DFT results

[DFT-r2SCAN] TiTa₇Fe₄Ir₆Sn₈ in P4̄2₁m: K_0 = 180 GPa